Calculated properties

anisotropic Eliashberg theory in r2SCAN gives Tb₄Se₅ (I4/m, No. 87) an anisotropic Eliashberg T_c (r2SCAN) of 0.1 K.

GGA-PBEsol gives Zr₄RhGa (I422, No. 97) a phonon-limited resistivity along the most conductive direction at room temperature of 41.55 uOhm cm, a maximum-to-minimum directional resistivity ratio of 2.74, an electron-phonon resistivity at 77 K in the Ziman approximation of 13.61 uOhm cm, a phonon-limited temperature coefficient of resistivity α (300 K) of 0.350 % per K, a Drude relaxation time at room temperature of 6.6 fs and a plasma frequency (PBEsol) of 3.20 eV.

r2SCAN+rVV10 predicts that LaRhTeO₆ (P3̄1c, No. 163) has a lattice contribution to the thermal conductivity along a at room temperature (Boltzmann transport, r2SCAN functional) of 8.28 W/(m·K), a lattice thermal conductivity along the b axis at room temperature (BTE, r2SCAN) of 8.28 W/(m·K), a lattice contribution to the c-axis thermal conductivity at room temperature from Boltzmann transport theory at the r2SCAN level of 6.07 W/(m·K), a phonon MFP at 50% of cumulative κ_L at room temperature from the Boltzmann transport equation with r2SCAN of 24.1 nm, an average lattice thermal conductivity κ_L at room temperature without isotope scattering (Boltzmann transport equation, r2SCAN) of 7.59 W/(m·K) and a Γ_4ph/Γ_total of heat-carrying phonons at room temperature (r2SCAN, BTE) of 4.0 %.

HSE06 hybrid DFT predicts that CoScTe (F4̄3m, No. 216) has a computed E_gap of 1.29 eV.